Calculated properties

gaseous ZrCpCl2, name: dichloro(cyclopentadienyl)zirconium | CCSD(T)//ωB97X-D3(BJ) (remark: not checked against measurements; a ground state's spin is unsure) | adiabatic electron affinity (EA_a) 0.90 eV | E(neutral) − E(anion) at the anion's equilibrium geometry 1.13 eV
gaseous Si(vinyl)Cl⁻, doublet, anion of: chloro(vinyl)silicon | ωB97X-D3(BJ) | distance between the central Si atom and a coordinating C atom 1.862 Å | interatomic distance d(Si-Cl) 2.222 Å | C-Si-Cl bond angle 99 °
gas-phase dissociation SnCl3(NHMe)⁻ → SnCl2(NHMe) + Cl⁻ | ωB97M-V//ωB97X-D3(BJ) (remark: not checked against measurements) | fragmentation energy at 0 K 2.00 eV
P21/c HfO2 with 6.25% of the cations replaced by Ti, epitaxial constraint: polar phase (111), biaxial strain -1%, orientation of lowest energy for this phase, 1 SQS, Hf30Ti2O64 | r2SCAN+rVV10 (remark: not checked against measurements; the monoclinic phase is strongly distorted) | total energy difference with respect to the Pca2_1 ferroelectric film 16.6 meV per formula unit
polar orthorhombic (Pca21) HfO2 with Sc on 12.5% of the cation sites and Nb on 12.5% of the cation sites, stress-free, one Hf24Sc4Nb4O64 SQS, monodomain, 1 = long axis, 3 = polarization direction with fluorite as the nonpolar reference | r2SCAN meta-GGA (remark: not checked against measurements) | C44 91 GPa | C55 84 GPa | C66 127 GPa
amorphous Si3N4 with surface densities of 4.3 NH2 and 4.3 NH per nm², reaction [CH3O3S]* + Hf(NMe2)4 → NMe2* + [CH3O3S]Hf(NMe2)3 (Hf(NMe2)4 = tetrakis(dimethylamido)hafnium) at a full inhibitor layer of methanesulfonic acid (bound by MeSO3H + NH2* → CH3SO3* + NH3; 3.4 per nm²), less one molecule per cell,, lateral cell area 1.16 nm², under 10 Pa of gas | transition-state theory on optB88-vdW//r2SCAN+rVV10 (remark: not checked against measurements; an unconfirmed saddle; its edge-sharing tetrahedra may be unusually reactive; one patch of a glass that a learned potential made; the slab has a lower form; with estimated vibrations) | base-10 logarithm of the unimolecular rate constant from the adsorbed state in s⁻¹ at 250 °C -5.0
NbAs (I41md) | RPBE on rescaled r2SCAN geometries (remark: not checked against measurements) | area-normalised bulk conductance in the ballistic limit ([11-1] direction, 300 K) 0.0319 ×10¹⁵ S/m²
surface step CH2CHCH2O* + O* → CHCHCH2O* + OH* on the (0001) face of cobalt | harmonic transition-state theory on rev-vdW-DF2 (remark: this method missed its lab check on barriers) | log₁₀(k1/s⁻¹), forward step, per site with θ = 1 for each adsorbed reactant, T = 200 °C 1.4 | log₁₀(k1/s⁻¹), forward step, per site with θ = 1 for each adsorbed reactant, T = 300 °C 3.5 | log₁₀(k1/s⁻¹), forward step, per site with θ = 1 for each adsorbed reactant, T = 400 °C 4.9 | log10(k_rev/s⁻¹) at 300 °C, per site at unit coverages 6.1
short-circuited capacitor of tetragonal P4mm KNbO3(001) with Ir-terminated IrAl(001) electrodes, abrupt interfaces, CsCl-type IrAl strained to match a single-domain, KO-terminated film of 17 cation planes, numbered from the film face carrying negative bound charge | r2SCAN+rVV10 (remark: not checked against measurements; the electrode is strained by up to 6.1%) | local density of states at the Fermi energy in cation plane 1 0.16 per eV per cation | local density of states at the Fermi energy in cation plane 2 0.021 per eV per cation | local density of states at the Fermi energy in cation plane 3 0.00073 per eV per cation | local density of states at the Fermi energy in cation plane 4 0.0016 per eV per cation | local density of states at the Fermi energy in cation plane 5 2.4e-05 per eV per cation | local density of states at the Fermi energy in cation plane 6 0.00025 per eV per cation
amorphous Al2O3 with 7.2×10¹⁴ F atoms/cm², reaction Al(OCH3)2* + F* + Si(CH3)3(OCH3)(g) → Al(OCH3)3* + SiF(CH3)3(g) at a top Al atom (originally bonded to 2 O and 2 F), surface unit cell of 1.11 nm² | rev-vdW-DF2//r2SCAN+rVV10 (remark: not checked against measurements; a state may be metastable; one patch of a glass that a learned potential made; the surface is metastable, as it has a lower form) | ΔE_rxn for the ligand-uptake step 0.33 eV
wet chemical oxidation of the In-N bond in InN (cluster model In(OH)2(H2O)-NH2) by aqueous H2O2, microsolvated by 3 additional H2O, c(etchant) = 1 mol/L, oxidation in multiple steps | r2SCAN-D4/SMD//B3LYP-D4 (remark: this method missed its lab check; the metal has fewer neighbors than in many solids, so may react far more easily than its film; the metal may hold too few waters; ωB97M-V's barriers on metals are below measured ones) | free energy of activation ΔG_act (25 °C, max. rise from reactants or any prior minimum) 103.1 kJ/mol | log10 k (Eyring, per bond, k in s⁻¹, 25 °C, 1 M etchant) -5.3
gaseous tBuNH2, name: tert-butylamine | ωB97X-D3(BJ) | ZPE 4.062 eV
a 6-atom W cluster on TiN(111), with a full layer of O in the places of the next N, unreacted with the surface | RPBE (remark: the same calculation in r2SCAN+rVV10 missed its lab check; an idealized termination) | energy of the heaped or upright form less the flat-lying form -0.75 eV
excess Re atom in non-crystalline Ta2N, relaxed from the largest voids, site-averaged | r2SCAN meta-GGA (remark: this method missed its lab check; a learned potential made the glass; a lower path may be missing; single hops understate the barrier to diffusion) | min Em (single hop) 1.97 eV | insertion energy at the transition state of the easiest hop, with respect to bulk Re 2.56 eV
bare amorphous InGaZnO4, C atom (in C2H5Zn; bonded to 3 H and C) of reacted ZnEt2 (split into C2H5Zn (on O) and C2H5 (on In)), coverage 0.86 per nm² | HSE06 ΔSCF on r2SCAN+rVV10 geometries (remark: its lab check passed, but had no case like this; one small patch, and a learned potential made the glass; other products may be lower) | binding energy Eb of the carbon 1s level with respect to the vacuum level of the surface without adsorbates (calibrated to one measured line) 289.62 eV
M-phase (P21/c) Hf0.5Zr0.5O2 (010) film with 6 layers of metal ions and vacuum on both sides, alternating Hf and Zr planes, in-plane lattice parameters relaxed, as-cut areas used, clean surfaces | r2SCAN+rVV10 (remark: not checked against measurements) | E_surf (mean of both faces) 1.64 J/m² | relative energy ΔE referenced to monoclinic P21/c bulk 453.1 meV per cation | size of the vacuum-level shift from one face to the other 0.03 eV
InP(100)-(2×2), ending in P dimers with one H each, etch step *In + *PH + HCl(g) + H2O(g) → *In-Cl + *PH-H + H2O(g) (HCl splitting its H-Cl bond over In and PH, with H2O as the proton's relay), surface unit cell of 1.39 nm² | rev-vdW-DF2//r2SCAN+rVV10 (remark: not checked against measurements) | total adsorption energy of both molecules before reaction, negative if bound -0.82 eV | ΔEr from isolated reactants to desorbed products -0.99 eV | energy change from the separated reactants to the products as adsorbed, desorption not included -1.14 eV | energy change on desorption of the gaseous product 0.16 eV
Co substituting for Se in free-standing monolayer 2H-WSe2 | HSE06 hybrid DFT (remark: such sites, shapes and spins missed their lab check) | minimum Co–W distance for defect charge -1 2.50 Å | atomic charge of Co by Bader partitioning, total charge -1 0.17 e
acetylacetone (enol) adsorbed on diamond(100)-(2×1), with one H on each dimer atom, molecularly adsorbed at 0.99 per nm² | r2SCAN+rVV10 | d_min(C_ads···H_surf), nonbonded 2.62 Å | largest Δr(O–H) upon adsorption -0.010 Å
surface step CCH2CHC* + O* → CCHCHC* + OH* on the (0001) face of ruthenium | optB88-vdW//rev-vdW-DF2 (remark: the same calculation in rev-vdW-DF2 missed its lab check) | E_act vs. separately adsorbed reactants 1.66 eV
OH-terminated amorphous HfO2 (6.7 OH nm⁻²), reaction SiH4 → SiH3* + H*, 1.19 nm² surface unit cell | r2SCAN+rVV10 (remark: this method missed its lab check on barriers; a higher saddle may lie on the way; one patch of a glass that a learned potential made; other bonds change too; the saddle covers only part of the step) | activation barrier relative to the adsorbed state 0.81 eV | ΔETS (vs. separated reactants) 0.41 eV
rutile tin dioxide (P4_2/mnm), hydrogen interstitial (H_i), BTE-RTA, T = 300 K, q = +1, n_def = 1e20 cm⁻³, carrier-phonon scattering not included | r2SCAN + T-matrix and Boltzmann transport (remark: this method missed its lab check on dopants that give free carriers; the defect's scattering is probably a little low) | phonon frequency at 50% thermal conductivity accumulation 2.8 THz | mean free path below which phonons carry 50% of the heat 80 nm
Si(111) with singly terminated top-layer atoms (5.2 per nm² carrying F instead of H, any others keeping H), recoil ejection of SiF from the surface, one run with SiF recoiling as a unit at an initial 7.459 eV along the outward normal, bound to the surface by 3 Si–Si bonds, its Si starting 1.62 Å below the uppermost atom, 1.15 nm² supercell at 0 K | r2SCAN molecular dynamics | ΔE_pot at 10.3 fs 1.05 eV | ΔE_pot at 20.8 fs 2.95 eV | ΔE_pot at 34.3 fs 4.69 eV | ΔE_pot at 52.3 fs 5.40 eV | ΔE_pot at 76.3 fs 6.14 eV | ΔE_pot at 106.3 fs 6.69 eV
neutral Co atom interacting with a neutral Ni atom in vacuum, lowest state found, φ defined by V(r) = (Z_1Z_2e²/4πε_0r)φ(r) | scalar-relativistic r2SCAN (remark: not checked against measurements) | interatomic screening function at 0.6 Å separation 0.0333 | interatomic screening function at 0.7 Å separation 0.0216
gas-phase dissociation SnCl3(OiPr) → SnCl3 + OiPr | PBE0-D3(BJ)//ωB97X-D3(BJ) (remark: not checked against measurements) | BDE(0 K) 2.96 eV
methylated a-SiO2 (SiOCH model) with 2.8 Si-CH3 and 1.4 OH per nm², hexamethyldisilazane adsorbed, lateral cell area 1.45 nm², under 10 Pa of gas | transition-state theory on rev-vdW-DF2//r2SCAN+rVV10 (remark: not checked against measurements; one patch of a glass that a learned potential made; the slab may have a lower form) | log10 of the fractional coverage of physisorbed or chemisorbed intact molecules in equilibrium with the gas at 250 °C, not counting reactions -6.3
wurtzite ZnO with 2.08% uncompensated vacancies on the oxygen sublattice, Zn48O47 periodic cell, no epitaxial constraint, relaxed lattice, free of domain walls | DFT-LDA (remark: not checked against measurements) | C11 214 GPa | C12 131 GPa | C13 116 GPa | C33 232 GPa | C44 38 GPa
V_O near the a-HfO2/a-SiO2 interface, 2.7 Å into the amorphous HfO2 from interface 1, total charge 0, reaction: the O vacancy + H2 → 2 H on its cations | r2SCAN+rVV10 (remark: one path at one site in one model; not checked against measurements) | energy of the reaction-path starting point relative to the neutral site and H2 at infinite separation 1.17 eV | apparent reaction barrier measured from the isolated neutral site and gaseous H2 1.30 eV | energy of the final state with respect to the neutral site plus free H2 -1.32 eV
amorphous In-Ga-Zn oxide (In:Ga:Zn = 3:2:1), O atom (bonded to 3 In and 1 Zn; 3.30 Å from the defect) at an O vacancy (charge 0; the missing O was bonded to 2 In and 2 Ga; nearest metals In at 1.9 Å, Ga at 2.2 Å, In at 2.3 Å, Ga at 2.4 Å and In at 2.9 Å) | HSE06 on r2SCAN geometries (remark: such values missed their lab check; a learned potential made the glass) | ¹⁷O QCC (C_Q) -2.72 MHz
neutral C atom interacting with a neutral P atom in vacuum, lowest-lying state found, measured from the free-atom dissociation limit | scalar-relativistic MP2 (remark: not checked against measurements) | interatomic potential energy U(r) at r = 0.7 Å 96.32 eV | interatomic potential energy U(r) at r = 0.8 Å 61.63 eV | interatomic potential energy U(r) at r = 0.9 Å 36.23 eV | interatomic potential energy U(r) at r = 1 Å 18.93 eV | interatomic potential energy U(r) at r = 1.1 Å 7.880 eV | interatomic potential energy U(r) at r = 1.2 Å 1.234 eV
amorphous InZnO_x (In/Zn = 1/5), O atom (bonded to 1 In and 3 Zn; 2.52 Å from the defect) at an O vacancy holding two H (charge 0; as two H on metals; the missing O was bonded to 3 In; nearest metals In at 2.0 Å, In at 2.3 Å, In at 2.8 Å, Zn at 3.5 Å and Zn at 3.6 Å) | r2SCAN meta-GGA (remark: not checked against measurements; a learned potential made the glass; with the core hole its sign may differ) | O 1s binding energy shift in the initial-state approximation, relative to the O mean in the pristine film 0.11 eV | O 1s BE shift (initial state only, same atom, defective minus pristine) -0.29 eV
surface step Mo(CH2CHCH2)* + O* → Mo(CH2CCH2)* + OH* on the (111) face of molybdenum | rev-vdW-DF2 (remark: this method missed its lab check) | E_act vs. separately adsorbed reactants 1.26 eV